First-principles data

| Formula | Symmetry | Functional | Remark | Energy of mixing from TiO2 and GeO2 in the P63/mmc structure [meV/atom] |
|---|---|---|---|---|
| TiGeO4 | P6_3mc | DFT-LDA | doubtful: the cell and its end members may not have kept one structure | -53.08 |